{"compound": "Pb2Li2S3", "space_group": "C2/m", "method": "PBEsol", "harmonic average of the effective mass of holes over crystal directions [mₑ]": 0.617, "Hill-averaged shear modulus G_H [GPa]": 18.60, "aggregate Young's modulus Y (VRH) [GPa]": 45.95, "isotropic Poisson ratio (VRH)": 0.236, "polycrystalline longitudinal sound velocity [km/s]": 3.095}
{"compound": "ZnRu3", "space_group": "P-6m2", "system": "biaxially strained by +2% in the (10-10) plane", "method": "PET-OMat-S (machine-learned potential)", "volume [Å³ per atom]": 14.3}
{"compound": "Rh3IrCr4", "space_group": "I4/mmm", "method": "RPA@r²SCAN", "ΔE_f [eV per atom]": -0.14}
{"compound": "Ga2SeTe2", "space_group": "Imm2", "method": "HLE17", "electron band mass [mₑ]": 0.20}